DFT results

RPBE gives Si GB diffusion in fcc Ir (along the Σ3(112)[1-10] STGB) (remark: the same calculation in r2SCAN missed its lab check) a segregation energy, E_seg, with respect to the most stable bulk site in Ir (negative for attraction) of -0.48 eV.